Calculated properties

formula	space group	system	functional	remark	substitution energy [eV]
TaRuCu	No. 107	ruthenium-site manganese (MnRu), 1 of 9 replaced	DFT-PBEsol	-	0.63
galena (PbS)	Fm-3m	Ni substituting for Pb, 1 in 16	DFT-r2SCAN	-	1.51
Cu3SiTe4	No. 121	copper-site lithium (LiCu) (site 2 of 2), 1 of 12 replaced	SevenNet-0 (machine-learned potential)	-	-1.08
NiCu5Al2	Fddd	Zn substituting for Al, 1 in 8	MACE-MPA-0 (machine-learned potential)	-	0.63
Mg3CdS4	No. 215	cadmium-site gallium (GaCd), 1 of 8 replaced	PBEsol+D3	doubtful: it includes the strain energy of another functional's geometry	0.99
Mg2NbIn	No. 123	indium-site zinc (ZnIn), 1 of 8 replaced	SG4	-	0.31
ScPdNiSi3	No. 12	palladium-site platinum (PtPd), 1 of 8 replaced	DFT-HSE06	doubtful: it includes the strain energy of another functional's geometry	-0.52
CaLa2SnN	P2/m	C substituting for N, 1 in 6	DFT-PBEsol	-	2.87
Mo2SeTe3	No. 10	selenium-site iodine (ISe), 1 of 4 replaced	MACE-MPA-0 (machine-learned potential)	doubtful: it includes the strain energy of another functional's geometry	0.97
Zn2Si2P3As	No. 5	arsenic-site antimony (SbAs), 1 of 4 replaced	DFT-HSE06	doubtful: it includes the strain energy of another functional's geometry	0.93
rocksalt magnesium selenide	-	magnesium-site phosphorus (PMg), 1 of 16 replaced	SCAN+rVV10	-	4.83
MoAl5	No. 167	molybdenum-site lithium (LiMo), 1 of 8 replaced	DFT-PBEsol	-	1.96
β-PbO2	P42/mnm	Cl substituting for O, 1 in 16	DFT-PBEsol	-	0.60
Pb4Cd3SeTe6	P-1	Na substituting for Cd (site 2 of 2), 1 in 6	r2SCAN+rVV10+SOC	doubtful: it includes the strain energy of another functional's geometry	-0.74
stannite Cu2CdGeTe4	-	copper-site mercury (HgCu), 1 of 8 replaced	DFT-r2SCAN	-	0.57
TiV7	No. 166	titanium-site tantalum (Ta_{Ti}), 1 of 4 replaced	DFT (LDA)	doubtful: it includes the strain energy of another functional's geometry	-0.02
Mg7Au	No. 225	magnesium-site cadmium (CdMg) (next to 12 Mg), 1 of 56 replaced	r2SCAN+rVV10	doubtful: it includes the strain energy of another functional's geometry	-0.57
Ba5SrMg4	P4/mmm	Sn substituting for Mg (site 1 of 2), 1 in 16	r2SCAN+SOC	doubtful: it includes the strain energy of another functional's geometry	-1.45
NbTi2SnS8	No. 5	titanium-site indium (InTi) (site 1 of 2), 1 of 8 replaced	rVV10	-	2.91
InGaZnO4 (indium gallium zinc oxide)	No. 160	zinc-site tantalum (TaZn), 1 of 4 replaced	PET-MAD-S 1.6 (machine-learned potential)	-	1.28
Ca3CoIn3Sn2	No. 189	tin-site magnesium (MgSn), 1 of 6 replaced	DFT (LDA)	doubtful: it includes the strain energy of another functional's geometry	0.97
Hf4S2Se5Te	Pm	As substituting for Se (site 4 of 5), 1 in 20	SevenNet-0+D3(BJ) (machine-learned potential)	-	1.69
K2TcF6 (potassium hexafluorotechnetate(IV))	No. 147	potassium-site barium (BaK), 1 of 6 replaced	vdW-DF-cx	doubtful: it includes the strain energy of another functional's geometry	-2.82
Hf3Ni4Ge2Si2	No. 12	silicon-site gallium (GaSi), 1 of 6 replaced	DFT-HSE06	-	0.84